Calculated properties

crystal; space group; case; theory; E_mix [meV atom⁻¹]; solid-solution interaction parameter W [eV per shared site]; mass density [g cm⁻³]; unit-cell volume increase over the Vegard value [%]
Sc0.75Y0.25VO4; I41/a; random solid solution; r²SCAN; 7.4; 0.235; 4.40; 0.1